{"formula": "Y₂GeI₂", "sg": "R3̄m, no. 166", "xc": "r2SCAN with spin-orbit coupling", "E_inv (r2SCAN, negative for inverted bands) [eV]": 0.80}
{"formula": "B1 ScSb", "xc": "r2SCAN with spin-orbit coupling", "E_inv (r2SCAN, negative for inverted bands) [eV]": -0.44}
{"formula": "MgBe₂P₂", "sg": "P3̄m1, no. 164", "xc": "r2SCAN with spin-orbit coupling", "E_inv (r2SCAN, negative for inverted bands) [eV]": 3.27}
{"formula": "LaAu₃Ga₄", "sg": "P4/mmm, no. 123", "xc": "r2SCAN with spin-orbit coupling", "E_inv (r2SCAN, negative for inverted bands) [eV]": -0.01}
{"formula": "AlSb", "sg": "F4̄3m, no. 216", "xc": "r2SCAN with spin-orbit coupling", "E_inv (r2SCAN, negative for inverted bands) [eV]": 1.91}
{"formula": "ZrAsTe", "sg": "Immm, no. 71", "xc": "r2SCAN with spin-orbit coupling", "E_inv (r2SCAN, negative for inverted bands) [eV]": -1.83}